First-principles data

barium lanthanum aluminum oxide (BaLaAl$_{2}$O$_{6}$) in P4/mmm | r2SCAN | C$_{V}$ per unit volume at 298 K (r²SCAN, harmonic) 2.87 MJ/(m³·K)
δ-titanium(III) nitride | r2SCAN | C$_{V}$ per unit volume at 298 K (r²SCAN, harmonic) 3.21 MJ/(m³·K)
vanadium aluminum boride (VAlB$_{4}$) in Immm | r2SCAN | C$_{V}$ per unit volume at 298 K (r²SCAN, harmonic) 3.04 MJ/(m³·K)